Calculated properties

HSE06 run on hexagonal La2O3 (P-3m1, no. 164), complex of interstitial O and interstitial O (O_i–O_i), charge -1, spin 1/2, about C1 symmetry, nucleus: La with 8 O at 2.34 to 2.87 Å, 2.71 Å from the atom with the most spin (remark: this charge is never the stable one; the isotropic part lacks core polarization) finished: isotropic hyperfine constant a_iso of ¹³⁹La = -20.3 MHz, anisotropic ¹³⁹La hyperfine coupling constant b (A∥ = a + 2b) = 2.02 MHz